Calculated properties

DFT-HSE06 gives HfTi2Os3Al6 (space group Imm2, #44) a volume of 14.7 Å³/atom.

DFT-r2SCAN gives Ta2PtPd (space group Cmmm, #65) ((001)-plane biaxial strain: +1%) a density of states within about 0.2 eV of the Fermi level of 0.602 states/eV per atom, a mean Fermi velocity of 5.670 10⁵ m/s and a mean in-plane stress, positive in tension of 4.899 GPa.